First-principles data

Compound; Symmetry; Method; Result
AuPt2RhBa8; P2/m; DFT (r2SCAN); "number of 5d electrons per gold atom in filled states 9.8; centre of gravity of the occupied Au 5d states with respect to the Fermi energy -4.80 eV"
Ca6Sr2Ba; P4_2/mnm; DFT (r2SCAN); "⟨q_Bader⟩(Ba) 0.58 e; ⟨q_Bader⟩(Sr) 0.80 e"
CsCdAs; P4/nmm; hybrid DFT (HSE06); calculated bandgap energy 0.80 eV
Pd2KF5; Pnma; DFT (r2SCAN); "stiffness coefficient c11 41.1 GPa; stiffness coefficient c12 21.0 GPa; stiffness coefficient c13 25.4 GPa; stiffness coefficient c22 71.7 GPa; stiffness coefficient c23 26.6 GPa; stiffness coefficient c33 72.8 GPa"
Sc6AsO12; R-3; DFT (r2SCAN); "saturation magnetic polarisation J_s 0.056 T; spin polarization ratio at the Fermi level -98 %"
ScFe2Al4; I4/mmm; DFT (r2SCAN); average volume per atom 14.9 Å^3/atom
LaCuAs; P63/mmc; DFT (r2SCAN); density of states at the Fermi level 0.77 per eV per atom
CrPtSbO6; P4_2nm; r2SCAN+U; "bulk modulus divided by modulus of rigidity 2.32; longitudinal sound velocity 6.85 km s⁻¹; transverse elastic wave velocity v_t 3.58 km s⁻¹; average speed of sound 4.01 km s⁻¹; Debye characteristic temperature 539 K; minimum lattice thermal conductivity 1.6 W/(m K)"
Sn3GaTi12; Pmmm; DFT (r2SCAN); "Fermi-level DOS projected onto Ti 3d orbitals (per eV per Ti atom) 0.95; Fermi-level DOS projected onto Ga 4s orbitals (per eV per Ga atom) 0.011; Fermi-level DOS projected onto Ga 4p orbitals (per eV per Ga atom) 0.15; Fermi-level DOS projected onto Sn 5s orbitals (per eV per Sn atom) 0.012; Fermi-level DOS projected onto Sn 5p orbitals (per eV per Sn atom) 0.16"
Na2Co(SO4)2·4H2O; P21/c; r2SCAN+U; "⟨q_Bader⟩(Na) 0.90 e; ⟨q_Bader⟩(Co) 1.49 e; ⟨q_Bader⟩(H) 0.64 e; ⟨q_Bader⟩(S) 4.07 e; ⟨q_Bader⟩(O) -1.38 e"
Zn7Ir3; C2/m; DFT (r2SCAN); "average volume of iridium atoms by Bader partitioning 19.1 Å3; average volume of zinc atoms by Bader partitioning 11.3 Å3"
AgCuCa2; Amm2; DFT (r2SCAN); (ρλ)_max (worst transport axis) 18.1 ×10⁻¹⁶ Ω m²